[r2SCAN meta-GGA] PdGa (space group P213): unscreened plasma energy ħω_pl = 4.7 eV, r.m.s. band velocity at the Fermi level = 0.70 ×10⁶ m/s, ħω_ln = 14 meV, λ-weighted rms phonon frequency √⟨ω²⟩ = 16 meV, λ⟨(ħω)²⟩ = 73 meV², phonon energy at which the cumulative electron-phonon coupling λ(ω) reaches half its total = 14 meV
[r2SCAN meta-GGA] Cu₂GeLa₂Si (space group P-6m2): unscreened plasma energy ħω_pl = 2.1 eV, r.m.s. band velocity at the Fermi level = 0.39 ×10⁶ m/s, total density of states at EF (spin up + spin down) = 0.24 per eV per atom, total e–ph coupling constant = 0.21, transport e-ph coupling strength (λtr) = 0.22, phonon energy at which the cumulative transport electron-phonon coupling reaches half its total = 13 meV
[DFT (PBEsol)] Co₃Ga₄Mn (space group P4/mmm): plasma frequency of the majority-spin carriers = 3.2 eV, N(EF) for majority spin = 0.20 per eV per atom, EPC constant λ (majority spin) = 0.20, transport EPC parameter in the majority spin channel = 0.15, Drude plasma energy ħω_p in the minority-spin channel = 2.1 eV, N(EF) for minority spin = 0.18 per eV per atom
[DFT (PBEsol)] Ca3Rh2Ga3 (space group Pnma): ωp (E ∥ a) = 2.4 eV, b-axis plasma energy = 1.8 eV, plasma energy along the c axis = 1.5 eV
[r2SCAN meta-GGA] CoGe2 (space group Cmce): ωp (E ∥ a) = 1.6 eV, b-axis plasma energy = 4.3 eV, plasma energy along the c axis = 4.3 eV
[PBEsol + SOC] CuSn₂Sr (space group Cmcm): ωp (E ∥ a) = 5.1 eV, b-axis plasma energy = 2.4 eV, plasma energy along the c axis = 5.1 eV
[r2SCAN meta-GGA] AlHf₂ (space group I4/mcm): unscreened plasma energy ħω_pl = 3.7 eV, r.m.s. band velocity at the Fermi level = 0.34 ×10⁶ m/s, total density of states at EF (spin up + spin down) = 0.92 per eV per atom, total e–ph coupling constant = 0.55, transport e-ph coupling strength (λtr) = 0.61, phonon energy at which the cumulative transport electron-phonon coupling reaches half its total = 11 meV
[PBEsol + SOC] ditungsten nitride (space group P6₃/mmc): unscreened plasma energy ħω_pl = 4.8 eV, r.m.s. band velocity at the Fermi level = 0.45 ×10⁶ m/s, ħω_ln = 22 meV, λ-weighted rms phonon frequency √⟨ω²⟩ = 31 meV, λ⟨(ħω)²⟩ = 460 meV², phonon energy at which the cumulative electron-phonon coupling λ(ω) reaches half its total = 20 meV